First-principles data

CoAuB₂ [Amm2] | MACE-MPA-0 (machine-learned potential) | volume 10.1 Å³ per atom